DFT results

single Nb atom on freestanding InSe monolayer with one Se vacancy in the top Se layer, where the adatom comes to rest from above, 2D periodic sheet model with 63 atoms
functional: HSE06+rVV10 on r2SCAN+rVV10 geometries
E_HOMO vs. vacuum level on the side with the atom: -5.51 eV
lowest unoccupied molecular orbital (LUMO) energy with respect to the vacuum on the atom's side of the sheet: -4.01 eV

single Cd atom on free-standing ML 1H-MoSe2 with a pair of nearest-neighbour vacant Se columns, initial adsorption site, periodic layer of 77 atoms per supercell
functional: r2SCAN+rVV10
E_HOMO vs. vacuum level on the side with the atom: -5.18 eV
lowest unoccupied molecular orbital (LUMO) energy with respect to the vacuum on the atom's side of the sheet: -4.47 eV